Calculated properties

compound, space group, case, functional, median free path (heat carriers) [nm], median speed (heat carriers) [km/s], median lifetime (heat carriers) [ps]
orthorhombic lithium hexafluoroaluminate, Pna2_1, temp. 300 K, r²SCAN, 11, 3.2, 3.3
orthorhombic K2PtSe2, Immm, temp. 300 K, r2SCAN+rVV10, 25, 2.1, 9.9
chalcopyrite GaAs0.5P0.5, -, temp. 300 K, r²SCAN, 440, 2.9, 120
Ru2ZrSn, Fm-3m, at 600 K, r²SCAN, 17, 2.3, 8.0
orthorhombic gadolinium scandate, -, temp. 600 K, r²SCAN, 21, 3.1, 5.0
monoclinic NiPdSi2, P2_1/m, temp. 600 K, r²SCAN, 17, 3.1, 4.6
defect chalcopyrite cadmium gallium telluride, -, temp. 300 K, r2SCAN+rVV10, 78, 1.6, 47
orthorhombic ZrSnSeS3, Pmn2_1, temp. 300 K, r2SCAN+rVV10, 36, 2.7, 12
tetragonal Ag2MnGeTe4, I-42m, temp. 300 K, r2SCAN+rVV10, 17, 1.4, 11
cubic ordered In0.25Al0.75Sb, P-43m, temp. 600 K, r2SCAN+rVV10, 120, 2.2, 53
triclinic BaBiO(AsO4), P-1, temp. 600 K, r²SCAN, 11, 2.1, 4.9
CaRh3B2, P6/mmm, at 600 K, r²SCAN, 12, 3.2, 4.4